Calculations on the Mg4MnO5 (0 1 0) surface [No. 71] with the study of adsorption in HSE06+D4 (starting from r2SCAN's structures) yield an adsorption energy of OH by HSE06+D4 of 0.47 eV. Calculations on the ThTi2O6 (1 0 -1) surface [No. 12] (slab: large) with the study of adsorption in HSE06+D4 (starting from r2SCAN's structures) yield an adsorption energy of OH by HSE06+D4 of 1.669 eV. With the study of adsorption in HSE06+D4 (starting from r2SCAN's structures), we obtain for the (110) surface of NiPdSi2 [Pmc21] an adsorption energy of OH by HSE06+D4 of -1.51 eV. Calculations on the Mg11Mn2O13 (0 1 1) surface [No. 71] with the study of adsorption in HSE06+D4 (starting from r2SCAN's structures) (remark: on one of two sides that nearly tie) yield an adsorption energy of OH by HSE06+D4 of -0.82 eV. With the study of adsorption in HSE06+D4 (starting from r2SCAN's structures), we obtain for the orthopyroxene ZnSiO3 (0 0 1) surface an adsorption energy of OH by HSE06+D4 of 2.24 eV. Calculations on the LTT La2NiO4 (1 0 0) surface with the study of adsorption in HSE06+D4 (starting from r2SCAN's structures) yield an adsorption energy of OH by HSE06+D4 of -0.03 eV. Calculations on the (111) surface of La2FeGaO6 [P21/c] with the study of adsorption in HSE06+D4 (starting from r2SCAN's structures) yield an adsorption energy of OH by HSE06+D4 of 0.257 eV. Calculations on the Ta3GaN (1 3 1) surface [No. 63] with the study of adsorption in HSE06+D4 (starting from r2SCAN's structures) (remark: on one of two sides that nearly tie) yield an adsorption energy of OH by HSE06+D4 of -2.334 eV. With the study of adsorption in HSE06+D4 (starting from r2SCAN's structures), we obtain for the (100) surface of BiPdSe [P213] an adsorption energy of OH by HSE06+D4 of 0.59 eV, an adsorption energy of O by HSE06+D4 of 2.12 eV and an adsorption energy of O less that of OH by HSE06+D4 of 1.53 eV. Calculations on the (010) surface of TbTaO4 [C2/c] with the study of adsorption in HSE06+D4 (starting from r2SCAN's structures) yield an adsorption energy of OH by HSE06+D4 of 2.09 eV.